DFT results

* BaNbNO2 [P4mm]: HSE06 volume 15 Å^3/atom
* ordered In0.2Ga0.6Al0.2As [Imm2]: r2SCAN mass per unit volume 5.048 g/cc, nearest-neighbor distance averaged over all atoms 2.478 Å, lattice parameter a 4.068 Å, unit cell dimension b 4.069 Å, lattice constant c 28.84 Å, average distance from the As site to its 4 nearest neighbors 2.495 Å
* SbTe5 [P2/m]: PET-OMAD-S (machine-learned potential) wavenumber of the lowest-lying optical phonon at the Brillouin zone centre (negative if imaginary) 35.65 1/cm
* TaCu3 [P-6m2]: HSE06 calculated energy gap 0.0 eV
* TiPt2Al [Fm-3m], on the lattice of TiCu2Al: r2SCAN DOS near EF (about ±0.2 eV) 0.739 states/eV per atom, average vF 4.371 10⁵ m/s
* TiCuAl [P63/mmc]: LDA DOS near EF (about ±0.2 eV) 0.902 states/eV per atom
* Hf2S [P63/mmc], -1.2% biaxial strain in the (10-10) plane: LDA (remark: doubtful) DOS near EF (about ±0.2 eV) 0.408 states/eV per atom
* V2S3 [R-3c], at 2 GPa: PBEsol volume 15 Å^3/atom
* FeTaSe3 [P21/m]: HSE06+D3(BJ) (remark: not the ground state) magnetization M 0.6 μB/atom
* M'-LuTaO4 [P2/c]: HSE06+BSE (remark: doubtful) binding energy E_bind of the lowest momentum-direct exciton 1.081 eV, lowest bright exciton energy 5.203 eV, n_BSE(589 nm) 2.196
* Co2AgAl3 [P4/mmm]: r2SCAN DOS near EF (about ±0.2 eV) 0.472 states/eV per atom, intraband plasma frequency ωp (isotropic average) 4.250 eV, bare in-plane plasma frequency ωp,ab 3.832 eV, ωp ∥ c 4.982 eV, bulk resistivity × MFP, directional mean 13.76 10⁻¹⁶ Ω m², ρλ perpendicular to the c-axis 15.48 10⁻¹⁶ Ω m²
* B2NP [P-4m2], -3% biaxial strain in the (110) plane: PBEsol on HSE06 bands+SOC (remark: doubtful: the k-mesh, or the interpolation on it, may be too coarse) μn (directional avg., T = 300 K) 553.7 cm2/V·s, directionally averaged electron mobility in the plane of the applied strain at T = 300 K 446.3 cm2/V·s, mobility of electrons along the normal to the strained plane at T = 300 K 768.5 cm2/V·s, p-type carrier mobility at 300 K (orientational average) 782.7 cm2/V·s, mean in-plane hole mobility at 300 K (plane of strain) 638.7 cm2/V·s, μp normal to the strained plane at 300 K 1071 cm2/V·s